Computed values

compound  space group  system  theory  remark  result
a-SiO₂ (4.1 OH/nm²)  -  reaction O-[C4H12NSi]* + HfCp2Cl2 → O-Hf(C5H5)2Cl* + [C4H12NSi]Cl (HfCp2Cl2 = dichlorobis(cyclopentadienyl)hafnium) at a full inhibitor layer of bis(dimethylamino)dimethylsilane (bound by SiMe2(NMe2)2 + H* → SiC4H12N* + C2H7N; 2.1 per nm²), less one molecule per cell,, supercell area of 1.45 nm²  rev-vdW-DF2//r²SCAN+rVV10  not checked against measurements; a spectator ligand has slipped on or left its metal; one patch of a glass that a learned potential made; the reference layer relaxed to a lower form; the slab has a lower form  transition-state energy (relative to the separated reactants) 2.15 eV; activation barrier (from the adsorbed state) 2.96 eV
clean GaAs(001)-c(4×4)α  -  neutral C atom on As's site, 1.28 nm² cell  HSE06-D3(BJ)//r²SCAN+rVV10  r2SCAN+rVV10 missed its lab check; its electronic state is in doubt; may include the trapping of the dopant's carrier  segregation energy from the eighth atomic layer to the top atomic layer (negative if favourable) 0.00 eV; segregation energy from the eighth atomic layer to the second atomic layer (a fourfold site) (negative if favourable) -0.63 eV; segregation energy from the eighth atomic layer to the second atomic layer (a fourfold site next to two anions) (negative if favourable) 0.16 eV; segregation energy from the eighth atomic layer to the second atomic layer (a threefold site) (negative if favourable) 0.16 eV; segregation energy from the eighth atomic layer to the second atomic layer (a threefold site next to one anion) (negative if favourable) -0.12 eV; segregation energy from the eighth atomic layer to the fourth atomic layer (negative if favourable) -0.34 eV
HF-adsorbed a-InGaZnO₄ (6.0 HF/nm², initially bare surface)  -  removal of one surface atom as InF3(g), cell area 1.16 nm²  rev-vdW-DF2//r²SCAN+rVV10  not checked against measurements; a rebuilt layer, which a real surface needn't reach; an upper bound; one patch of a glass that a learned potential made  removal energy (at the easiest site found, with any ligands taken from the surface) 3.96 eV
gaseous CuCl2  -  name: copper dichloride  ωB97M-V//ωB97X-D3(BJ)  -  change in the cation's energy on relaxing from the neutral's geometry (the cation is rearranged) -0.69 eV; change in the anion's energy on relaxing from the neutral's geometry -0.05 eV
gas-phase dissociative electron attachment e⁻ + HMe-amd → CH3NHC(CH3)NCH2 + H⁻  -  parent molecule: N,N'-dimethylacetamidine  PBE0-D3(BJ)//ωB97X-D3(BJ)  not checked against measurements  thermochemical threshold energy at 0 K 2.89 eV
180° domain wall on the (101̄0) plane in wurtzite Zn₀.₇₅₀Ca₀.₂₅₀O  -  IDB* (zigzag) domain wall, one random supercell of 216 sites, no configurational averaging  HSE06 on r²SCAN+rVV10 geometries  not checked against measurements  wall energy 86 mJ/m²; mean barrier for the wall to move one step, held flat 158 mJ/m²
free-standing (011) slab of polar orthorhombic (Pca21) HfO₂ with 8 cation layers  -  bulk polarization along c, pristine surfaces, named by the polarization of the unrelaxed slab  r²SCAN+rVV10  not checked against measurements; the film left that phase as it relaxed, and what it became depends on the search  spacing between cation layers 7 and 8 (counted from the polarization's positive face) 1.126 Å
monoclinic ZrO2  P21/c  Cl on O's site next to F on O's site, in its lowest form at each charge  DD-r²SCAN  not checked against measurements  relaxation volume (charge +2, Fermi level at the valence band top) 1.1 Å³; relaxation volume (charge +2, Fermi level at the conduction band bottom) 1.7 Å³; slope of the formation energy with tensile biaxial strain in the (001) plane (charge +2, Fermi level at the valence band top) -204 meV/%; slope of the formation energy with tensile strain under uniaxial stress along [100] (charge +2, Fermi level at the valence band top) 70 meV/%
the gas-phase dissociative electron attachment e⁻ + SiH2(NEt2)2 → SiH(NEt2)2 + H⁻  -  -  B2GP-PLYP-D3(BJ)//ωB97X-D3(BJ)  not checked against measurements  thermochemical threshold energy at 0 K 3.35 eV
4-atom Al nanocluster on adsorbate-free beta-Si₃N₄(0001)  -  lowest-energy 3D or upright configuration  r²SCAN+rVV10  the surface is metastable, as it has a lower form  shortest Al-Al distance within the cluster 2.45 Å; shortest distance to a surface N atom 1.82 Å; net Hirshfeld spin moment on the cluster 0.0 μB; adhesion energy against the free cluster frozen in this shape (positive if bound) 11.40 eV
clean (010) face of orthorhombic NiSi (Pnma, shortest axis b)  -  surface Ni atom (bonded to 4 Si, and to Cl and Ta of the adsorbate; 0.4 Å above the adsorbate-free surface's top heavy atom) beside reacted TaCl5 (split into Cl3Ta (on Ni and Si) and 2 × Cl (on Si)), 0.89 nm⁻² coverage  PBEsol ΔSCF on r²SCAN+rVV10 geometries  its lab check passed, but had no case like this; the thin slab distorts; the surface is metastable, as it has a lower form; other products may be lower  core-level Ni 2p3/2 binding-energy shift (relative to the substrate's own line) -0.75 eV
amorphous Ga-Zn oxide (Ga:Zn = 1:5)  -  Ga atom (neighbours O at 1.85, 1.86 and 1.92 Å; nearest metal Ga at 3.12 Å; 1.73 Å from the defect) with the most spin in its sphere at an O vacancy (charge +1; the missing O was bonded to 1 Ga and 2 Zn; nearest metals Ga at 1.7 Å, Zn at 1.9 Å, Zn at 2.3 Å, Zn at 3.3 Å and Zn at 3.6 Å)  LAK on r²SCAN geometries  a learned potential made the glass; the structure isn't a minimum in HSE06; this form is never the stable one in HSE06  net s spin on the atom (in its PAW sphere) 0.091 electrons; net p spin on the atom (in its PAW sphere) 0.100 electrons; net d spin on the atom (in its PAW sphere) 0.004 electrons
palladium silicide (Pd₂Si)  P6̄2m, #189  -  DFT-HSE06  not checked against measurements  ballistic conductance per area (across the (0001) plane) 0.481 ×10¹⁵ S/m²; ballistic conductance per area (across the (10-10) plane) 0.347 ×10¹⁵ S/m²; ballistic conductance per area (across the (11-20) plane) 0.355 ×10¹⁵ S/m²; ballistic conductance per area (across the (10-11) plane) 0.442 ×10¹⁵ S/m²; ballistic conductance per area (mean over all planes) 0.395 ×10¹⁵ S/m²
gas-phase dissociative electron attachment e⁻ + SbH2(NHMe) → SbH2 + NHMe⁻  -  -  r²SCAN-D4//ωB97X-D3(BJ)  not checked against measurements  thermochemical threshold energy at 0 K 1.83 eV
Si–O scission in Si(OH)₃-OH by H₂PO₄⁻(aq)  -  1 M etchant, 3 more waters treated explicitly, associative channel  ωB97M-V/SMD//B3LYP-D4  this method missed its lab check  Gibbs energy barrier at 25 °C (largest rise from the reactants or any minimum reached first) 58.6 kJ/mol; log10 of the Eyring rate per bond in s⁻¹ (25 °C, 1 mol/L of etchant) 2.5; log10 of the second-order Eyring rate constant per bond in L mol⁻¹ s⁻¹ (25 °C, dilute limit) 2.5
uncovered, distorted (100) face of TaN in its cubic phase  -  O atom (in OH; bonded to H, and to Ta of the surface; donating an H bond to O; one of 2 alike) of reacted H2O2 (split into 2 × OH (on Ta)), 0.65 nm⁻² coverage  r²SCAN+rVV10  the thin slab distorts; the surface is metastable, as it has a lower form; other products may be lower  bond length O-H 0.97 Å; bond length O-Ta (to the surface) 1.91 Å; hydrogen-bond length from H to its acceptor (donated to O) 1.97 Å; height above the adsorbate-free surface's top heavy atom 1.5 Å
amorphous phase of HfSiO₄  -  reaction Hf-O + HCl → Hf-Cl + H-O of one molecule with one Hf-O bond, attack at the Hf of one HfO6 unit, on a typical 2.11 Å bond whose leaving O is linked to 1 Si and 2 Hf at 92° and 135° to it  r²SCAN+rVV10  not checked against measurements; a learned potential made the glass; the search is unsure in glasses with a metal  energy of the molecule beside the bond before it reacts (relative to the free gas and the empty glass) 0.95 eV
dissociative electron attachment to gas-phase Cu(allyl) yielding allyl⁻ and Cu  -  -  CCSD(T)//ωB97X-D3(BJ)  not checked against measurements  thermochemical threshold energy at 0 K 1.47 eV
reactant complex of the gas-phase reaction Al(CH3CH(CH3)O)(CH3)2 + Si(OH)(NH2)3 → Al(OSi(NH2)3)(CH3)2 + CH3CH(CH3)OH  -  singlet; second reactant: a molecular model of a silanol on nitride; surface modeled: silicon nitride  ωB97M-V//ωB97X-D3(BJ)  not checked against measurements  enthalpy at 298 K relative to the separated reactants -129.8 kJ/mol
Ti-doped tetragonal ZrO₂ (P42/nmc) with 12.5% of the cation sites substituted  -  zero external stress, random alloy modelled by one Zr₂₈Ti₄O₆₄ SQS  r²SCAN+rVV10  -  effective coordination number of Ti 4.8; mean bond length of Ti 1.914 Å; effective coordination number of Zr 6.4; mean bond length of Zr 2.138 Å; effective coordination number of O 3.0; mean bond length of O 2.102 Å
gas-phase reaction MoF2(OH)3 → MoF2(OH)2 + OH  -  -  a collision-limit estimate on r²SCAN-D4//PBE0-D3(BJ)  not checked against measurements  log10 of an upper bound on the high-pressure rate constant in s⁻¹ (200 °C) -20.8; log10 of an upper bound on the high-pressure rate constant in s⁻¹ (300 °C) -13.9; log10 of an upper bound on the high-pressure rate constant in s⁻¹ (400 °C) -9.1
α-PbO₂ phase of TiO₂ with 1 Ta substituting for Ti and 1 N for O per 8-formula-unit cell  -  lowest in energy of the arrangements tried, cell shape and volume relaxed, space group P1  HSE06 on r²SCAN+rVV10 geometries  not checked against measurements; the α-PbO2-type cell's phonons weren't tested  calculated band gap 3.5 eV
amorphous In-Ga-Zn oxide (In:Ga:Zn = 1:3:2)  -  In atom (neighbours O at 1.98, 2.07, 2.11 and 2.11 Å; nearest metal Zn at 3.07 Å; 2.64 Å from the defect) at an O vacancy (charge +1; the missing O was bonded to 1 In, 1 Ga and 2 Zn; nearest metals Ga at 1.6 Å, Zn at 1.8 Å, In at 2.6 Å, Zn at 2.8 Å and Ga at 3.4 Å)  DFT-r2SCAN  not checked against measurements; a learned potential made the glass; this method's Ga and In couplings were 30 to 70% too small in two measured radicals; the isotropic part lacks core polarization; this form is never the stable one in HSE06  isotropic ¹¹⁵In hyperfine coupling -32.8 MHz; principal ¹¹⁵In hyperfine value (smallest in size) -31.4 MHz; principal ¹¹⁵In hyperfine value (middle in size) -33.2 MHz; principal ¹¹⁵In hyperfine value (largest in size) -33.9 MHz
YAgSb2  P4/nmm  r2SCAN structure  r²SCAN + spin-orbit coupling + Boltzmann transport with a constant mean free path  the same calculation in r2SCAN missed its lab check; a component's sign depends on the scattering that is assumed; may not be converged; so anisotropic that a polycrystal's value can lie far from the mean  ordinary weak-field Hall coefficient at 295 K (negative if electron-like) (field along a) -18.5 ×10⁻¹⁰ m³/C; ordinary weak-field Hall coefficient at 295 K (negative if electron-like) (field along c) -0.218 ×10⁻¹⁰ m³/C; ordinary weak-field Hall coefficient at 295 K (negative if electron-like) (averaged over directions) -12.4 ×10⁻¹⁰ m³/C